DFT results

crystal	system	theory	remark	result
electron-induced heterolytic cleavage SnCl₃(NSi₂H₆) → SnCl₂(NSi₂H₆)⁺ + Cl⁻ in the gas phase	-	ωB97M-V//ωB97X-D3(BJ)	not checked against measurements	thermochemical threshold E_th(0 K) 7.97 eV
α-Al₂O₃	Zn at the Al position, charge +1, spin 1, about C3 symmetry, nucleus: O with 3 Al at 1.90 to 1.99 Å and 1 Zn at 2.08 Å, with the most spin, mean of 3 alike	r2SCAN on HSE06 geometries	in a test radical the isotropic part was over 25% off the all-electron value	¹⁷O Fermi contact term -21.0 MHz; ¹⁷O axial hyperfine parameter b with A∥ = a + 2b -23.6 MHz